1. monoclinic NaCaNi2Ti8N12 (C2/m), u: 8.1, double counting: fixed, bands: r2scan, kelvin: 600: r2SCAN+DMFT at 600 K with U = 8.1 eV and a fixed double counting, paramagnetic DMFT spectral gap in the paramagnetic state 0.0 eV, DMFT long-time local moment along one axis in the paramagnetic state, maximum over sites 0.40 μ_B, largest instantaneous local magnetic moment along one axis from DMFT 1.36 μ_B
2. trigonal Ti3Nb2Mn6Al (P-3m1), double counting: fixed, bands: r2scan, kelvin: 600: r2SCAN+DMFT at 600 K with a fixed double counting, paramagnetic DMFT spectral gap in the paramagnetic state 0.0 eV, DMFT long-time local moment along one axis in the paramagnetic state, maximum over sites 0.63 μ_B, largest instantaneous local magnetic moment along one axis from DMFT 2.13 μ_B
3. tetragonal Co3Ni (I4/mmm): PBEsol+DMFT at 600 K with a fixed double counting, paramagnetic DMFT spectral gap in the paramagnetic state 0.0 eV, ratio of the DMFT effective mass to the band mass 2.35, DMFT Sommerfeld coefficient per mole of formula units 70.9 mJ/(mol K²), largest instantaneous local magnetic moment along one axis from DMFT 1.65 μ_B, DMFT long-time local moment along one axis in the paramagnetic state, maximum over sites 0.90 μ_B
4. VMn4B3 (I4/mcm), double counting: fixed, bands: r2scan, kelvin: 600: r2SCAN+DMFT at 600 K with a fixed double counting, paramagnetic DMFT spectral gap in the paramagnetic state 0.0 eV, DMFT long-time local moment along one axis in the paramagnetic state, maximum over sites 0.70 μ_B, largest instantaneous local magnetic moment along one axis from DMFT 2.04 μ_B
5. trigonal iron ditelluride (P-3m1), double counting: fixed, bands: r2scan, kelvin: 600: r2SCAN+DMFT at 600 K with a fixed double counting, paramagnetic DMFT spectral gap in the paramagnetic state 0.0 eV, DMFT long-time local moment along one axis in the paramagnetic state, maximum over sites 0.87 μ_B, largest instantaneous local magnetic moment along one axis from DMFT 1.81 μ_B; vs measured: FeTe2 (marcasite, Pnnm): band gap 0.92 eV (polycrystal, thermal gap, from data above 600 K)
6. trigonal ZrNbMn3Al (P-3m1), double counting: fixed, bands: r2scan, kelvin: 600: r2SCAN+DMFT at 600 K with a fixed double counting, paramagnetic DMFT spectral gap in the paramagnetic state 0.0 eV, DMFT long-time local moment along one axis in the paramagnetic state, maximum over sites 0.99 μ_B, largest instantaneous local magnetic moment along one axis from DMFT 2.28 μ_B
7. cubic Cu13CrGe3S16 (P-43n): r2SCAN+DMFT at 600 K with a fixed double counting, paramagnetic DMFT spectral gap in the paramagnetic state 0.0 eV, ratio of the DMFT effective mass to the band mass 1.04, DMFT Sommerfeld coefficient per mole of formula units 35.4 mJ/(mol K²), largest instantaneous local magnetic moment along one axis from DMFT 2.01 μ_B, DMFT long-time local moment along one axis in the paramagnetic state, maximum over sites 0.23 μ_B
8. tetragonal TiTaFe4Sn2 (P4/mmm), double counting: fixed, bands: r2scan, kelvin: 600: r2SCAN+DMFT at 600 K with a fixed double counting, paramagnetic DMFT spectral gap in the paramagnetic state 0.0 eV, DMFT long-time local moment along one axis in the paramagnetic state, maximum over sites 0.58 μ_B, largest instantaneous local magnetic moment along one axis from DMFT 1.75 μ_B